Simulation summary

[PBE0-D3(BJ)//ωB97X-D3(BJ)] gas-phase ion-pair formation e⁻ + Ir(C5Me5)(C2H4)2 → Ir(C5Me5)(C2H4)⁻ + C2H4⁺ + e⁻ (remark: not checked against measurements): 0 K thermochemical threshold energy = 11.77 eV
[PBE0-D3(BJ)//ωB97X-D3(BJ)] NbF₄(AsH₃)⁺ formation from gas-phase NbF₅(AsH₃) (e⁻ + NbF₅(AsH₃) → NbF₄(AsH₃)⁺ + F + 2e⁻) (remark: not checked against measurements): 0 K thermochemical threshold energy = 12.51 eV
[ωB97M-V//ωB97X-D3(BJ)] gas-phase ion-pair formation e⁻ + cyclohexanone → C6H9O⁺ (SMILES O=C1[CH]CCCC1) (rearranged) + H⁻ + e⁻ (remark: not checked against measurements): 0 K thermochemical threshold energy = 10.57 eV
[PBE0-D3(BJ)//ωB97X-D3(BJ)] the gas-phase dissociative ionization e⁻ + Rh(acac)(CO) → Rh(CO) + acac⁺ (rearranged) + 2 e⁻, acac: acetylacetonato (remark: not checked against measurements): 0 K thermochemical threshold energy = 11.79 eV